Q: What does DFT (r2SCAN) give for the (110) surface of SrV3O8 (C2/m) (14.0 Å film)?
A: The ionization potential is 5.19 eV.